Crystal, Symmetry, Theory, Theoretical band gap [eV]
Al4Ru2Ti3Sc3, I4/mmm, WC, 0.00
Pt2CoMo, Cmcm, hybrid DFT (HSE06), 0.00